DFT results

Q: What does PET-OMat-S (machine-learned potential) give for RuCoSi$_4$ in P4/mmm?
A: The modulus of rigidity (Hill average) is 44.91 GPa, the VRH-averaged elastic modulus E is 122.9 GPa, the C$_{11}$ is 204.5 GPa, the C$_{12}$ is 103.7 GPa, the C$_{13}$ is 152.1 GPa and the C$_{33}$ is 195.0 GPa.